We ran TASK on H-decorated O vacancy near the interface of amorphous Al2O3 on amorphous SiO2 (2.1 Å into the amorphous Al2O3 from interface 1) (remark: one site in one model; one charge is only metastable; the glass itself may hold the carrier; the passivant doesn't stay bonded at the defect; its depth differs with its charge; the same calculation in HSE06 missed its lab check) and found that its trap energy ET − EV for the +2/+1 transition, with respect to the a-Al2O3 valence band is -0.58 eV.